DFT results

AgSbN2F6 in P-1 by r2SCAN => mass density 3.88 g cm⁻³, ΔE vs. competing phases 8 meV atom⁻¹, atomization energy per atom 3.80 eV per atom
PbRbCl3 in R-3 by r2SCAN+rVV10 => mass density 3.75 g cm⁻³, atomization energy per atom 3.33 eV per atom